Simulation summary

compound & symmetry & functional & remark & mixing enthalpy with respect to P3m1 Sc3GaAl2N6 and P3m1 Sc3InAl2N6 [meV atom⁻¹] \\
\hline
Sc6InGaAl4N12 & Cm & WC & doubtful: it includes the strain energy of another functional's geometry & -3.247 \\